LDA gives RuNiAl (space group Cmcm) an electronic DOS in a window of about ±0.2 eV centered on the Fermi energy of 0.909 states/eV per atom.